{"formula": "rhombohedral YGaSe2", "sg": "R-3m, no. 166", "case": "neutral yttrium vacancy, 28-atom host supercell", "xc": "HSE06", "remark": "doubtful: the k-mesh, or the interpolation on it, may be too coarse", "theoretical widest gap near the Fermi level [eV]": 1.012}
{"formula": "orthorhombic In3Al2N2P3(100)", "sg": "Imm2, no. 44", "case": "film 5.6 angstroms in thickness", "xc": "HSE06", "ionization potential [eV]": 5.33}
{"formula": "tetragonal Ti2CO", "sg": "I41/amd, no. 141", "case": "substitutional silicon on the carbon site, substitution level 1/8", "xc": "PET-OMAD-S (machine-learned potential)", "substitution energy [eV]": 3.91}
{"formula": "monoclinic Sr3Ga2As4", "sg": "C2/m, no. 12", "xc": "r²SCAN", "density of states within about 0.4 eV of the Fermi level [states/eV per atom]": 0.070}
{"formula": "Co2V2O7", "sg": "C2/m", "case": "(010) surface, 12.7 Å film", "xc": "PBEsol+DMFT", "largest lasting moment of a d shell in the paramagnet [μB]": 2.893, "largest instantaneous moment of a d shell [μB]": 2.920}
{"formula": "VIr3", "sg": "Pm-3m", "case": "(311) surface, 5.7 Å film", "xc": "LDA", "remark": "doubtful: it includes the strain energy of another functional's geometry", "surface energy [J/m²]": 4.10}
{"formula": "tetragonal Sc4AgCu", "sg": "P4/mmm, no. 123", "case": "substitutional gold on the copper site, substitution level 1/4", "xc": "GAM", "density of states within about 0.4 eV of the Fermi level [states/eV per atom]": 1.512, "net spin moment of the cell [μB]": 0.016, "largest spin moment on one atom [μB]": 0.011}
{"formula": "corundum-type In2O3", "sg": "R-3c", "case": "Li substituting for In, 1 in 12", "xc": "HSE06", "theoretical widest gap near the Fermi level [eV]": 1.001, "theoretical gap between filled and empty levels [eV]": 0.929, "net spin moment of the cell [μB]": 2, "largest spin moment on one atom [μB]": 0.631, "expt.": "undoped In2O3 (corundum type, R-3c): band gap 3.0 eV (approximate)"}